Formula & Symmetry & Case & Theory & Remark & Result \\
\hline
orthorhombic CrB4 & Immm & N_B center, 1 out of 24 & HSE & doubtful: it includes the strain energy of another functional's geometry & ΔE_sub 2.71 eV \\
LaRh2O6 & P-31m & - & SOGGA & - & cell volume per atom 13.0 Å^3/atom \\
Zr3IrN & Cmcm & neutral Zr-on-Ir antisite, 30-atom cell, from the pure elements & GGA-PBEsol & - & formation enthalpy 2.75 eV \\
cubic CoAl(001) surface & P2_13 & 4.5 Å thick film & LDA & - & work function φ 4.30 eV \\